| compound | space group | system | functional | remark | result | measured |
|---|---|---|---|---|---|---|
| Ca8As4BrClI2 | P2/m | - | DFT (PBEsol) | doubtful: it relaxed to a cell whose proportions differ from the given one's by over 8% | heat of formation -1.6 eV atom⁻¹ | - |
| TiRu2Si | Fm-3m | (110) surface, 10.5 Å film | r2SCAN+SOC | - | work function Φ 4.3 eV | - |
| SnSi13 (tin silicide) | Imm2, no. 44 | neutral Si vacancy (V_Si) (site 4 of 7), supercell of 28 atoms | r2SCAN meta-GGA | - | average displacement of first-nearest-neighbor atoms away from the defect site -0.388 angstrom; greatest distance moved by any host atom 1.399 angstrom | - |
| Ca2MnI6 (calcium manganese iodide) | R-3, no. 148 | - | HSE06 hybrid DFT | - | net magnetization 0.6 μ_B/atom | - |
| Sr2LuWO6 | C2/m | neutral Sr vacancy, 30-atom cell | r2SCAN meta-GGA | - | average DOS within approximately ±0.4 eV of the Fermi level 0.257 states/eV per atom | - |
| hexagonal Gd2O2S | P-3m1 | (11-20) surface, 7.6 Å film | GAM | - | net magnetization 2.8 μ_B/atom | - |
| ZrTaNbN | P4/nmm | - | r2SCAN+D3(BJ)-ATM | - | average DOS within approximately ±0.4 eV of the Fermi level 0.635 states/eV per atom; formation energy referenced to the P4/nmm phases of ZrNb2N and ZrTa2N -0.649 meV/atom | - |
| intermetallic Sc6MnGa5 | Immm, no. 71 | - | HISS | - | calculated band gap Eg 0.0 eV | - |
| intermetallic Ca2MgCu4(101) surface | I4/mcm, no. 140 | thickness t = 9.0 Å | r2SCAN meta-GGA | - | work function Φ 3.4 eV | - |
| LuSeO3F(010) surface | P21/m, no. 11 | thickness t = 6.9 Å | HISS | - | EA 1.5 eV | - |
| Rb2TcCl6 | Fm-3m | Se substituting for Cl, 1 in 24 | r2SCAN meta-GGA | - | lattice parameter a 9.931 angstrom; d_avg (doped site to nearest atom) 2.212 angstrom; atomic volume change ΔΩ/Ω0 0.684 % | - |
| cation-ordered rock-salt Li3NbO4 | - | - | HSE06 hybrid DFT | - | heat of formation -2.5 eV atom⁻¹ | - |
| CaZnPH | P63mc, no. 186 | - | MS-PBEl | - | calculated widest band gap in the vicinity of the Fermi level 1.289 eV; calculated E_LUMO − E_HOMO 1.289 eV | - |
| L21 Co2FeSi | - | Rh dopant on a Co site (Rh_Co), substituted fraction x = 1/16 | HSE06 hybrid DFT | doubtful: it includes the strain energy of another functional's geometry | substitution energy -0.6 eV | - |
| Al3B2N5 | R3m | neutral N vacancy (site 2 of 5), 40-atom cell | WC | doubtful | total spin magnetic moment of the cell 0.125 μ_B; maximum local spin moment 0.023 μ_B | - |
| Cd3ZnS3Te | Cm, no. 8 | - | HSE06 hybrid DFT | - | calculated direct band gap 1.187 eV | - |
| intermetallic YNiZn3(010) surface | P21/m, no. 11 | thickness t = 6.0 Å | DFT (PBEsol) | - | average nearest-neighbor distance 2.461 angstrom; film thickness t from the outermost nuclear positions 3.996 angstrom; shortest interatomic contact 2.386 angstrom | - |
| CaBiS2Cl | C2/m | Ge substituting for Bi, 1 in 6 | WC | - | total spin magnetic moment of the cell 1 μ_B; maximum local spin moment 0.361 μ_B | - |
| GeSiC2(100) surface | Ama2, no. 40 | thickness t = 7.9 Å | r2SCAN+SOC | doubtful: it includes the strain energy of another functional's geometry | surface energy per unit area 0.2 J m-2 | - |
| SrLaVO4 (strontium lanthanum vanadium oxide) | Cmcm, no. 63 | - | WC | doubtful: it includes the strain energy of another functional's geometry | heat of formation -3.1 eV atom⁻¹ | - |
| Cu3AsSe4 | I-42m, no. 121 | - | r2SCAN meta-GGA | - | lattice parameter a 5.565 angstrom; unit-cell edge length c 11.07 angstrom | a = 5.57, c = 10.957 Å (298 K) |
| intermetallic NbPd(101) surface | P4/mmm, no. 123 | thickness t = 6.9 Å | DFT (PBEsol) | doubtful | average DOS within approximately ±0.2 eV of the Fermi level 1.060 states/eV per atom | - |
| HfNbWC3 | P3m1 | - | vdW-DF2 | doubtful: it includes the strain energy of another functional's geometry | heat of formation -0.4 eV atom⁻¹ | - |
| BeHfSi (beryllium hafnium silicide) | P63/mmc, no. 194 | - | HSE06 hybrid DFT | - | calculated E_LUMO − E_HOMO 0.000 eV | - |
| intermetallic Nb8Ir(110) surface | I4/mmm, no. 139 | thickness t = 6.8 Å | HSE12s | doubtful: it includes the strain energy of another functional's geometry | surface energy per unit area 2.7 J m-2 | - |
| K2LiSb (potassium lithium antimonide) | Cmcm, no. 63 | - | HSE06 hybrid DFT | - | calculated widest band gap in the vicinity of the Fermi level 1.364 eV; calculated E_LUMO − E_HOMO 1.364 eV | - |
| intermetallic Y2Pd3AgAl4 | C222, no. 21 | Au dopant on a Pd site (Au_Pd) (4-fold site), substituted fraction x = 1/9 | optB88-vdW | - | average DOS within approximately ±0.4 eV of the Fermi level 0.608 states/eV per atom | - |
| intermetallic Au6Cu5In | - | slab model of the (001) surface, parent-cubic {110} orientation, thickness of about 13 Å, with replacement of the outermost gold by silver | HSE06 hybrid DFT | - | work function Φ 4.5 eV | - |
| Ca2Rh6B (calcium rhodium boride) | Fm-3m, no. 225 | (111) surface plane, thickness t = 14.0 Å | DFT (PBEsol) | - | surface energy per unit area 1.7 J m-2 | - |
| intermetallic CaRhBi(010) surface | Pnma, no. 62 | thickness t = 9.3 Å | TM | doubtful: it includes the strain energy of another functional's geometry | surface energy per unit area 0.9 J m-2 | - |
| Ni2TeSe3 | R-3m | - | HSE06+D3(BJ) | doubtful: it includes the strain energy of another functional's geometry | heat of formation -0.3 eV atom⁻¹ | - |
| AgSbS2(010) surface | P2/c, no. 13 | thickness t = 11.4 Å | DFT-LDA | doubtful: it includes the strain energy of another functional's geometry | surface energy per unit area 0.3 J m-2 | - |